DFT results

When an O atom (bonded to 3 In and 1 Ga; to 4 In without the defect; 3.84 Å from the defect) at an O vacancy holding one H (charge -1; as H on metal; the missing O was bonded to 4 In; nearest metals In at 1.9 Å, In at 2.0 Å, In at 2.5 Å, In at 2.7 Å and Ga at 3.6 Å) in low-density a-InGaZnO$_{4}$ (ρ = 5.53 g/cm³) is calculated with r²SCAN (remark: such values missed their lab check; a learned potential made the glass; metals trap two of the electrons, and in HSE06 such forms are almost never as stable as charge +1; includes a lasting rearrangement of the glass), the ¹⁷O quadrupole coupling C_Q (eQV_zz/h) is 2.20 MHz and the asymmetry parameter η of the electric field gradient tensor is 0.53.